DFT results

According to PET-OMat-S (machine-learned potential), rhombohedral yttrium orthoferrite (space group No. 167) has a lowest optical phonon at the zone centre (negative if imaginary) of -136.7 cm⁻¹.

According to SevenNet-0 (machine-learned potential), monoclinic Au2GaScO6 (space group No. 10) has a volume of 12.6 Å³ per atom.